Simulation summary

With r²SCAN, we obtain for Pd14AgZn in Amm2 an average Bader volume of Pd of 15.3 Å3, an average Bader volume of Ag of 14.9 Å3 and an average Bader volume of Zn of 11.4 Å3.

With r²SCAN, we obtain for Ti2Au8Zn in C2/m an average Bader volume of Ti of 9.7 Å3, an average Bader volume of Au of 19.6 Å3 and an average Bader volume of Zn of 11.7 Å3.

Calculations on TaFeNiPt in Pmmm with r²SCAN yield an average Bader volume of Ta of 12.8 Å3, an average Bader volume of Fe of 11.2 Å3, an average Bader volume of Ni of 11.7 Å3 and an average Bader volume of Pt of 18.6 Å3.

Calculations on C9H10BrNO in Cc with r²SCAN+rVV10 yield an average Bader volume of C of 9.9 Å3, an average Bader volume of H of 6.2 Å3, an average Bader volume of O of 16.6 Å3, an average Bader volume of N of 14.8 Å3 and an average Bader volume of Br of 36.4 Å3.

Calculations on Cs2ZrGe3O9 in P63/m with r²SCAN yield an average Bader volume of Cs of 34.5 Å3, an average Bader volume of Zr of 10.1 Å3, an average Bader volume of Ge of 7.9 Å3 and an average Bader volume of O of 16.6 Å3.

With r²SCAN+U, we obtain for Mg3Co3(AsO4)4 in P21/c an average Bader volume of Mg of 5.0 Å3, an average Bader volume of Co of 10.6 Å3, an average Bader volume of As of 7.6 Å3 and an average Bader volume of O of 14.9 Å3.

Calculations on CaVO3 in C2/c with r²SCAN+U yield an average Bader volume of Ca of 11.3 Å3, an average Bader volume of V of 6.6 Å3 and an average Bader volume of O of 12.0 Å3.

With r²SCAN, we obtain for CsNi(SCN)3 in P21/c an average Bader volume of Cs of 39.1 Å3, an average Bader volume of Ni of 9.8 Å3, an average Bader volume of C of 11.2 Å3, an average Bader volume of N of 18.0 Å3 and an average Bader volume of S of 29.0 Å3.

With r²SCAN, we obtain for TaFeNiRh in Pmmm an average Bader volume of Ta of 12.8 Å3, an average Bader volume of Fe of 11.5 Å3, an average Bader volume of Ni of 12.2 Å3 and an average Bader volume of Rh of 16.3 Å3.

With r²SCAN, we obtain for SrCaZn2As3 in C2/m an average Bader volume of Sr of 19.1 Å3, an average Bader volume of Ca of 14.0 Å3, an average Bader volume of Zn of 15.5 Å3 and an average Bader volume of As of 31.8 Å3.

With r²SCAN+rVV10, we obtain for Rb2KBiBr6 in P21/c an average Bader volume of Rb of 29.5 Å3, an average Bader volume of K of 21.2 Å3, an average Bader volume of Bi of 21.7 Å3 and an average Bader volume of Br of 44.3 Å3.

Calculations on La12Ni6Ge in Im-3 with r²SCAN yield an average Bader volume of La of 28.3 Å3, an average Bader volume of Ni of 22.6 Å3 and an average Bader volume of Ge of 41.8 Å3.

Calculations on Li3Sc3GeS8 in R-3m with r²SCAN yield an average Bader volume of Li of 3.7 Å3, an average Bader volume of Sc of 10.0 Å3, an average Bader volume of Ge of 10.9 Å3 and an average Bader volume of S of 28.7 Å3.

With r²SCAN, we obtain for Ba3CaAg4 in P4/mmm an average Bader volume of Ba of 30.1 Å3, an average Bader volume of Ca of 15.6 Å3 and an average Bader volume of Ag of 36.7 Å3.

Calculations on K2BiF8 in C2/m with r²SCAN yield an average Bader volume of K of 19.6 Å3, an average Bader volume of Bi of 11.7 Å3 and an average Bader volume of F of 16.9 Å3.

With r²SCAN, we obtain for PrScGe in I4/mmm an average Bader volume of Pr of 25.1 Å3, an average Bader volume of Sc of 16.2 Å3 and an average Bader volume of Ge of 34.6 Å3.